Computed values

DFT-PBE predicts that rhombohedral TmMg<sub>3</sub> [#166] (remark: 4f levels left out) has a calculated electronic band gap of 0.00 eV.